* B2 lead sulfide: r²SCAN CIELAB lightness 72, a* value 0.00, CIELAB b* -7, CIELAB chroma C* 7
* HfPt2Cu in Pmmn: r²SCAN CIELAB lightness 78, a* value 1, CIELAB b* 2, CIELAB chroma C* 2
* tetragonal Co2ThGe2 in #139: r²SCAN CIELAB lightness 71, a* value -2, CIELAB b* 1, CIELAB chroma C* 2
* tetragonal MnMgSc2C in #123: r²SCAN CIELAB lightness 75, a* value 2, CIELAB b* 4, CIELAB chroma C* 4
* tetragonal Zn3Ir4Nb in #123: r²SCAN CIELAB lightness 77, a* value 0.00, CIELAB b* -5, CIELAB chroma C* 5
* rhombohedral Al2Zn15Mg2 in #166: r²SCAN CIELAB lightness 92, a* value -1, CIELAB b* -1, CIELAB chroma C* 1
* Mg8Au2Ga in C2/m: r²SCAN CIELAB lightness 90, a* value 1, CIELAB b* 2, CIELAB chroma C* 2
* monoclinic BiCoAs in #14: r²SCAN CIELAB lightness 81, a* value 0.00, CIELAB b* -2, CIELAB chroma C* 2